Task: estimate the transition-state theory with Eckart tunneling on ωB97M-V//ωB97X-D3(BJ) result for the gas-phase protolysis RhF6 + N2H4 → Rh(NH2NH)F5 + HF (remark: this method missed its lab check on rates; in ωB97M-V at 300 °C it's limited by collisions, so only an upper bound; overstated, as the saddle lies below the reactants).
Answer: log10 P_rxn (per collision, T = 100 °C, high-pressure limit) 0.0, log10 P_rxn (per collision, T = 200 °C, high-pressure limit) 0.0, log10 P_rxn (per collision, T = 300 °C, high-pressure limit) 0.0 and log10 P_rxn (per collision, T = 400 °C, high-pressure limit) 0.0